crystal; case; theory; remark; initial-state O 1s binding energy relative to the average for oxygen in the defect-free film [eV]; defect-induced initial-state shift in the O 1s binding energy of the same atom [eV]
amorphous InGaZnO_x (In/Ga/Zn molar ratio 1/2/1); "O atom (bonded to 1 Ga and 2 Zn; 2.84 Å from the defect) at an O vacancy (charge 0; the missing O was bonded to 3 Ga; nearest metals Ga at 1.5 Å, Ga at 1.7 Å, Ga at 2.6 Å, Ga at 3.4 Å and Zn at 3.4 Å)"; DFT-r2SCAN; "not checked against measurements; a learned potential made the glass; with the core hole its sign may differ"; -0.40; 0.15
amorphous InGaZnO_x (In/Ga/Zn molar ratio 2/3/1); "O atom (bonded to 1 In and 2 Ga; 2.62 Å from the defect) at an O vacancy holding one H (charge +1; as H on metal; the missing O was bonded to 1 In and 2 Ga; nearest metals Ga at 1.7 Å, In at 2.0 Å, Ga at 2.8 Å, Ga at 2.9 Å and Ga at 3.3 Å)"; DFT-r2SCAN; "not checked against measurements; a learned potential made the glass; without the cell's charged background, about 0.2 eV higher per unit of positive charge; with the core hole its sign may differ"; 0.29; 0.23